First-principles data

compound	system	functional	remark	energy change on moving the solute from a substitutional site in bulk Rh to its most stable site on either fracture surface [eV]
Si at the Σ5 symmetric tilt grain boundary on the (210) plane with [001] tilt axis in fcc Rh	one solute atom per 0.81 nm²	r²SCAN	not checked against measurements; the host has moments that may be an artifact	-1.15